Calculations on a germanium dopant on an antimony site (Ge_Sb) in triclinic ordered InAs₀.₇₅Sb₀.₂₅ (P1) (1 in every 4 substituted) with r2SCAN yield an a-axis length of 6.187 angstrom, a lattice parameter b of 7.567 angstrom, a c lattice constant of 11.61 angstrom, an average of the 4 shortest interatomic distances from the doping site of 2.619 angstrom and a ΔV/V (per-atom volumes) of -1.551 %.
With r2SCAN, we obtain for a selenium dopant on an oxygen site (Se_O) (next to 2 Ir) in cubic Ir2 O7 Y2 (Fd3̄m) (1 in every 28 substituted) an a-axis length of 10.28 angstrom, an average of the 2 shortest interatomic distances from the doping site of 2.268 angstrom and a ΔV/V (per-atom volumes) of 3.624 %.
Calculations on a niobium dopant on a vanadium site (Nb_V) (next to 1 S and 5 Se) in monoclinic ordered MoVS₂.₅Se₁.₅ (Pm) (1 in every 4 substituted) with r2SCAN+D3(BJ) yield an a-axis length of 5.620 angstrom, a lattice parameter b of 3.238 angstrom, a c lattice constant of 12.31 angstrom, an average of the 6 shortest interatomic distances from the doping site of 2.527 angstrom and a ΔV/V (per-atom volumes) of 1.693 %.
With r2SCAN, we obtain for a tantalum dopant on a cadmium site (Ta_Cd) in stannite-type Cu₂CdSiTe₄ (20% Ta substitution) an a-axis length of 6.129 angstrom, a c lattice constant of 11.89 angstrom, an average of the 4 shortest interatomic distances from the doping site of 2.699 angstrom and a ΔV/V (per-atom volumes) of -0.267 %.
With r2SCAN, we obtain for a silicon dopant on an arsenic site (Si_As) in luzonite Cu₃AsS₄ (1 in every 4 substituted) an a-axis length of 5.242 angstrom, a c lattice constant of 10.44 angstrom, an average of the 4 shortest interatomic distances from the doping site of 2.155 angstrom and a ΔV/V (per-atom volumes) of -1.046 %.
With r2SCAN, we obtain for monoclinic Fe5 Hf6 Ni1 (C2/m) an a-axis length of 7.654 angstrom, a lattice parameter b of 13.30 angstrom and a c lattice constant of 4.431 angstrom.
Calculations on GdTi2Ir2 (Fmmm) with PBEsol yield an a-axis length of 5.945 angstrom, a lattice parameter b of 5.948 angstrom, a c lattice constant of 10.68 angstrom, a crystal density of 11.21 g/cc, an average nearest-neighbor distance of 2.661 angstrom and a mean nearest-neighbour (NN) distance of gadolinium for a coordination number of 16 of 3.319 angstrom.
With r2SCAN, we obtain for W substituting for Ti in Ti3Cu (Pm-3m) (1 in 24) an a-axis length of 3.958 angstrom, an average of the 12 shortest interatomic distances from the doping site of 2.775 angstrom and a ΔV/V (per-atom volumes) of -0.399 %.
Calculations on a tellurium dopant on a phosphorus site (Te_P) in monoclinic P2 S3 Sb1 Y6 (C2/m) (25% Te substitution) with r2SCAN yield an a-axis length of 17.69 angstrom, a lattice parameter b of 4.069 angstrom, a c lattice constant of 8.113 angstrom, an average of the 6 shortest interatomic distances from the doping site of 3.032 angstrom and a ΔV/V (per-atom volumes) of 2.159 %.
With HSE06, we obtain for orthorhombic Cs1 F7 Y2 (Cmmm) an a-axis length of 7.016 angstrom, a lattice parameter b of 11.62 angstrom and a c lattice constant of 4.392 angstrom.
Calculations on cubic ordered Mg₀.₇₅Hg₀.₂₅Te (P4̄3m) with HSE06 yield an a-axis length of 6.484 angstrom, a crystal density of 4.775 g/cc, an average nearest-neighbor distance of 2.801 angstrom and a mean nearest-neighbour (NN) distance of tellurium for a coordination number of 4 of 2.808 angstrom.
Calculations on tetragonal Ni1 Si1 Y1 (I4₁md) with r2SCAN yield an a-axis length of 3.997 angstrom and a c lattice constant of 13.55 angstrom.
Calculations on a tellurium dopant on an arsenic site (Te_As) in orthorhombic ordered Ga₀.₈₇₅Al₀.₁₂₅P₀.₇₅As₀.₂₅ (Cmm2) (1 in every 4 substituted) with r2SCAN yield an a-axis length of 7.886 angstrom, a lattice parameter b of 7.863 angstrom, a c lattice constant of 11.00 angstrom, an average of the 4 shortest interatomic distances from the doping site of 2.660 angstrom and a ΔV/V (per-atom volumes) of 2.005 %.
Calculations on a copper dopant on a zinc site (Cu_Zn) in monoclinic ordered ZnSnP₀.₅Sb₁.₅ (C2) (1 in every 8 substituted) with r2SCAN yield an a-axis length of 13.71 angstrom, a lattice parameter b of 6.125 angstrom, a c lattice constant of 6.103 angstrom, an average of the 4 shortest interatomic distances from the doping site of 2.483 angstrom and a ΔV/V (per-atom volumes) of -1.009 %.
Calculations on Ir substituting for Rh (11-fold site) in TiRh5As (P4/mmm) (1 in 20) with r2SCAN yield an a-axis length of 3.903 angstrom, a c lattice constant of 6.734 angstrom, an average of the 11 shortest interatomic distances from the doping site of 2.703 angstrom and a ΔV/V (per-atom volumes) of 0.154 %.
Calculations on HfAu8 (I4/mmm) with r2SCAN yield an a-axis length of 8.944 angstrom, a c lattice constant of 4.027 angstrom, a crystal density of 18.08 g/cc, an average nearest-neighbor distance of 2.887 angstrom and a mean nearest-neighbour (NN) distance of gold for a coordination number of 12 of 2.942 angstrom.